With PBEsol, we obtain for an aluminum atom occupying a calcium lattice site in CaPd$_{5}$Se in P4/mmm (1 in every 4 substituted) a lattice parameter a of 4.026 Å, a lattice constant c of 7.021 Å, an average distance from the dopant site to its 12 nearest neighbors of 2.773 Å and a relative change in volume per atom of -1.959 %.
With r2SCAN+rVV10, we obtain for MoW$_{2}$O$_{9}$ in P$\bar{3}$m1 a volume per atom of 14 Å³ per atom.
Calculations on the (001) face of β-Ga$_{2}$O$_{3}$ in C2/m (22.6 Å thick film) with SevenNet-l3i5 (machine-learned potential) yield a specific surface energy of 1.0 J m⁻².
Calculations on an ultrathin sheet of HfSSe in P2/m (3 monolayers) with rev-vdW-DF2 yield a calculated minimum direct band gap of 0.601 eV.